Computed values

ScNbMnFe [P42/mmc] by PBEsol => density of states N(E) averaged over approximately EF ± 0.2 eV 0.948 states/eV per atom, spin polarization P close to the Fermi level -39.38 %, largest local magnetic moment (spin contribution) 0.394 Bohr magnetons
SrGaTaO₅ [C2/c], -0.75% uniaxial strain parallel to [010] by r2SCAN => mean atomic volume 13.7 Å3/atom
alpha-TeO2 [P41212] by r2SCAN => electron effective mass m* 1.00 m0
Mg7Zn [P-6m2] by BEEF-vdW => mean atomic volume 21.7 Å3/atom